Simulation summary

AlAsO4 in No. 109 was studied in r2SCAN meta-GGA, where its fully quasi-harmonic mean linear thermal expansivity at T = 300 K computed with r2SCAN equals 6.2 10⁻⁶/K, its absolute ratio of negative- to positive-Grüneisen mode contributions to thermal expansion at 300 K, calculated with r²SCAN equals 0.00 % and its ratio of lattice thermal conductivity to coefficient of linear thermal expansion at 300 K (r2SCAN) equals 4.47 MW/m.